At the PBEsol level, zinc-blende SiGe (F-43m) shows a cell parameter a of 5.557 Å, a D_calc of 3.899 g/cm3, a mean nearest-neighbour distance of 2.406 Å and a shortest distance between non-H atoms of 2.406 Å. According to PBEsol, a neutral vacant oxygen site in spinel zinc gallate (Fd-3m) (28-atom cell) has a calculated max. energy gap near E_F of 1.178 eV and a calculated E_gap (HOMO-LUMO) of 1.178 eV.